Calculated properties

Sc2NiCu6 (space group C2/m) was studied in MACE-MPA-0 (machine-learned potential), where its ΔH_f equals -0.17 eV atom⁻¹. ScAg2InO4 (space group P-3m1) was studied in TM (remark: doubtful: it includes the strain energy of another functional's geometry), where its ΔH_f equals -1.71 eV atom⁻¹. Within r²SCAN+SOC, Ti2Ru3Ga (space group P4/mmm) (remark: doubtful: it includes the strain energy of another functional's geometry) is found to have a ΔH_f of -0.74 eV atom⁻¹. As measured, Al2TiO5 (Cmcm) has a formation enthalpy of -629.9 kcal/mol (298 K). beta-dialuminium titanium pentaoxide was studied in r2SCAN, where its ΔH_f equals -3.35 eV atom⁻¹. Within N12, Ti4GeSi (space group P4/mcc) (remark: doubtful: it includes the strain energy of another functional's geometry) is found to have a ΔH_f of -0.79 eV atom⁻¹. Sr3Ta2O8 (space group R-3m) was studied in mBEEF, where its ΔH_f equals -3.26 eV atom⁻¹. TaNb (space group R-3m) was studied in PBEsol, where its ΔH_f equals 0.12 eV atom⁻¹. Within SevenNet-l3i5 (machine-learned potential), Cu2SnSiF12 (space group P-1) is found to have a ΔH_f of -2.33 eV atom⁻¹. CaBiSbO4 (space group C2/m) was studied in PBEsol, where its ΔH_f equals -1.84 eV atom⁻¹. Within BLYP, Ta3WMo8 (space group Immm) (remark: doubtful: it includes the strain energy of another functional's geometry) is found to have a ΔH_f of -0.11 eV atom⁻¹. Within SOGGA, Bi2SnO5 (space group Cmc21) (remark: doubtful: it includes the strain energy of another functional's geometry) is found to have a ΔH_f of -1.35 eV atom⁻¹. Within optB86b-vdW, BaIrPtS6 (space group P312) (remark: doubtful: it includes the strain energy of another functional's geometry) is found to have a ΔH_f of -0.62 eV atom⁻¹.